{"formula": "low-cristobalite SiO2(101) (single-silanol coverage: 4.9 nm⁻²)", "case": "band of the O-H stretch of OH bonded to Hf and Zn (one mode per cell) at the reacting site after the step Hf-O-H* + ZnEt2 → Hf-O-ZnEt* + C2H6 (earlier: HfCl4 binds at O-H and loses Cl as HCl, then H2O replaces the grafted group's Cl with OH, releasing HCl (three times)), slab model with a cell area of 1.6 nm²", "xc": "rev-vdW-DF2", "remark": "not checked against measurements; the product may have lower forms", "IR intensity per cell from the dynamic dipole normal to the surface [km/mol]": 31}
{"formula": "otherwise Cl-terminated Si(001)-2×1", "case": "band of the Se-H stretch of weakly hydrogen-bonded SeH bonded to Si (one mode per cell) at the reacting site after the step H2Se(g) → SeH* + H* (at the two atoms of one dimer (bare Si and bare Si)), slab model with a cell area of 2.4 nm²", "xc": "PBEsol", "remark": "not checked against measurements; the product may have lower forms", "IR intensity per cell from the dynamic dipole normal to the surface [km/mol]": 0.0}